* (110)-oriented Zr3Se surface (space group P4_2/n, No. 86): RPBE adsorption energy of CO by RPBE -1.96 eV
* TiMoAl2Si2 (space group F222): RPBE (remark: −1.51 eV on another face) adsorption energy of CO by RPBE -1.99 eV
* La2Zn17 (space group R-3m, No. 166), slab: large: RPBE (remark: −0.68 eV on another face) adsorption energy of CO by RPBE -0.45 eV